| formula | symmetry | functional | formation energy per atom [eV/atom] |
|---|---|---|---|
| ordered Cd0.5Hg0.5S | #26 | PET-OMAD-S (machine-learned potential) | -0.41 |